Calculated properties

Within DFT-PBEsol, an In_Si center (next to 4 Ge) in ordered Si0.5Ge0.5 (P-6m2, #187) (6.25% In doping) is found to have a calculated energy gap between occupied and unoccupied states of 0.000 eV.

A Ga_Si center in beta-molybdenum disilicide (substituted fraction x = 1/18) was studied in DFT-r2SCAN, where its calculated energy gap between occupied and unoccupied states equals 0.000 eV.